SnPtS4 (P3m1, trigonal) / PBE+D3(BJ) / electron effective mass 0.55 m_e
BiNbC2 (P6_3mc, hexagonal) / PBE+D3(BJ) / electron effective mass 0.46 m_e
Pb2Zn2Se3Te (Pm) / vdW-DF / electron effective mass 0.16 m_e
Cd3Sc2SiO8 (Cm, monoclinic) / PBE / electron effective mass 0.26 m_e
cubic KNbO3 / r²SCAN (remark: doubtful) / electron effective mass 0.42 m_e
ZrSnS3Se (P3m1, trigonal) / GLLB-SC / electron effective mass 0.47 m_e
La2Ti2O7 (Cmc2_1, orthorhombic), +1.2% shear strain between [010] and [100] / LDA / electron effective mass 1.46 m_e
ordered In0.75Ga0.25Se0.625S0.375 (P3m1, trigonal) / LDA (remark: doubtful: the gap is so narrow that the bands may be inverted) / electron effective mass 0.06 m_e